[r2SCAN+rVV10] clean NiAl(110), N atom (bonded to 3 H, and to Al of the surface) of intact adsorbed NH3, adsorbate coverage of 1.08 per nm²: bond length N-H = 1.02 Å, bond length N-Al (to the surface) = 2.07 Å, height above the adsorbate-free surface's top heavy atom = 2.2 Å
[r2SCAN+rVV10//rev-vdW-DF2] reaction ScCpCl* → Sc(Cp)* + Cl* on Al/Sc-terminated Al3Sc(111) (remark: the same calculation in rev-vdW-DF2 missed its lab check; the saddle has no imaginary mode on a rigid slab): activation barrier from the adsorbed reactant = 0.76 eV